First-principles data

Formula & System & Theory & Remark & Result \\
\hline
a Ge dangling bond (backed by two Ge and one O) near the interface of Al2O3 on Ge(001) & 0.3 Å into the Ge from interface 2, the lower (001) face of Ge against Al2O3, total charge 0, reaction: Ge-H + HF → Ge-F + H2 & HISS & one path at one site in one model; the reactants have a lower arrangement; not checked against measurements & energy of the initial state relative to the neutral passivated site alone and HF in the gas 0.26 eV \\
unsaturated bond on a Ga atom bonded to three N atoms, close to the interface of HfO$_{2}$ on GaN(0001) & 0.7 Å into the GaN from interface 1, the Ga face, (0001), of GaN against HfO2, total charge 0, reaction: Ga-H + HF → Ga-F + H2 & r2SCAN & one path at one site in one model; not checked against measurements & energy of the initial state relative to the neutral passivated site alone and HF in the gas -0.13 eV; energy of the transition state relative to the neutral passivated site alone and HF in the gas 0.52 eV; energy of the final state relative to the neutral passivated site alone and HF in the gas -0.62 eV; reaction energy from separated reactants to separated products -1.07 eV \\